{"formula": "WCoPtNi", "sg": "Pmmm", "xc": "DFT (PBE)", "density of states within about 0.2 eV of the Fermi level [states/eV per atom]": 1.307}
{"formula": "Zr2Ti2CrN5", "sg": "Immm", "case": "+4.5% uniaxial strain along [100]", "xc": "DFT (PBEsol)", "density of states within about 0.2 eV of the Fermi level [states/eV per atom]": 0.416, "spin polarisation near the Fermi level [%]": 7.61, "largest spin moment on one atom [μB]": 2.497, "energy relative to the unstrained cell [meV/atom]": 24.52, "uniaxial stress, positive in tension [GPa]": 16.89}
{"formula": "CoNi2Al3", "sg": "P4/mmm", "case": "+2.25% shear strain between [100] and [001]", "xc": "PBE+rVV10L", "density of states within about 0.2 eV of the Fermi level [states/eV per atom]": 0.498, "energy relative to the unstrained cell [meV/atom]": 2.455, "shear stress [GPa]": 2.927}
{"formula": "tetragonal MoSi₂", "experiment": "shear modulus = 164.8 GPa (tetragonal, sample density 5.991 g/cm3, about 96% dense), Young's modulus = 407 GPa (ceramic, 5% porosity)", "xc": "DFT (PBE)", "density of states within about 0.2 eV of the Fermi level [states/eV per atom]": 0.086, "shear modulus (Hill average) [GPa]": 179.6, "Young's modulus (Hill average) [GPa]": 417.2, "energy relative to the P6222 structure [meV/atom]": -27.18}
{"formula": "NdRh₃C", "sg": "Pm-3m", "case": "+1.5% biaxial strain in the (001) plane, other dimensions held", "xc": "r2SCAN meta-GGA", "remark": "doubtful", "density of states within about 0.2 eV of the Fermi level [states/eV per atom]": 0.159}
{"formula": "Bi", "sg": "Pmma", "case": "started as P2/m", "xc": "r²SCAN+D3(BJ)", "remark": "doubtful", "density of states within about 0.2 eV of the Fermi level [states/eV per atom]": 0.503}
{"formula": "Zr₄CN₃", "sg": "R-3m", "case": "-2.4% biaxial strain in the (0001) plane", "xc": "DFT (PBEsol)", "density of states within about 0.2 eV of the Fermi level [states/eV per atom]": 0.275, "energy relative to the unstrained cell [meV/atom]": 22.57, "mean in-plane stress, positive in tension [GPa]": -12.76}
{"formula": "YScIn₂N₄", "sg": "I4/mmm", "case": "+3% shear strain between [001] and [100]", "xc": "DFT (PBE)", "remark": "doubtful", "density of states within about 0.2 eV of the Fermi level [states/eV per atom]": 0.011}
{"formula": "IrO2", "sg": "P42/mnm", "xc": "r²SCAN+D3(BJ)-ATM", "density of states within about 0.2 eV of the Fermi level [states/eV per atom]": 0.469, "shear modulus (Hill average) [GPa]": 107.5, "Young's modulus (Hill average) [GPa]": 288.5, "elastic constant C11 [GPa]": 341.1, "elastic constant C12 [GPa]": 285.8, "elastic constant C13 [GPa]": 215.1}
{"formula": "MnCo₆Pt", "sg": "P4/mmm", "case": "+0.75% biaxial strain in the (100) plane", "xc": "r2SCAN meta-GGA", "density of states within about 0.2 eV of the Fermi level [states/eV per atom]": 0.823, "spin polarisation near the Fermi level [%]": -63.40, "largest spin moment on one atom [μB]": 3.283}
{"formula": "IrAl", "sg": "P3m1", "xc": "DFT-LDA", "density of states within about 0.2 eV of the Fermi level [states/eV per atom]": 0.521}
{"formula": "Pb2BiSbS6", "sg": "C2/m", "xc": "r²SCAN+rVV10", "remark": "doubtful", "density of states within about 0.2 eV of the Fermi level [states/eV per atom]": 0.114}